Calculated properties

1. TiCuGeSi (P4/nmm), neutral Si-on-Cu antisite defect (Si(Cu)), cell size N_atoms = 32: r2SCAN+SOC density of states within about 0.4 eV of the Fermi energy 0.289 states/eV per atom
2. MgIn5Se8 (I-4m2), neutral N interstitial defect (N(i)), cell size N_atoms = 28: LDA density of states within about 0.4 eV of the Fermi energy 0.138 states/eV per atom